DFT results

Formula; System; Theory; Remark; Vacuum-level shift upon adsorption (vs. the adsorbate-free surface) [eV]
HfO₂(1̄11) (monoclinic, clean surface); reacted EtCOOH (split into C3H5O2 (on Hf) and H (on O)), surface coverage 0.76 nm⁻²; r²SCAN on r²SCAN+rVV10 geometries; other products may be lower; -0.54
β-Si₃N₄ (0001) surface without adsorbates; reacted hexafluoroacetylacetone (enol) (split into C5HF6O2 (on N and Si) and H (on N)), surface coverage 0.67 nm⁻²; r²SCAN on r²SCAN+rVV10 geometries; "the surface is metastable, as it has a lower form; other products may be lower"; 0.25